First-principles data

- In₃Ga₃PAs₅ [Pmm2, #25], neutral As vacancy defect (VAs) (site 1 of 3), 24 atoms per supercell: WC (remark: doubtful: the moment doesn't fit the electron count, so bands are partly filled on this k-mesh) computed E_LUMO − E_HOMO 0.000 eV
- Cs₂PbCdCl₆ [P4/mmm, #123]: SevenNet-0 (machine-learned potential) mean atomic volume 34.2 Å3/atom
- B1 ZrC(001) slab, thickness t = 14.1 Å: DFT-PBEsol workfunction 4.07 eV [lab value: ZrC (Fm-3m): work function 3.8 eV]
- RbKCu2O4 [Amm2], (010) surface, 9.4 Å film: PW91 conduction band minimum below the vacuum level 3.16 eV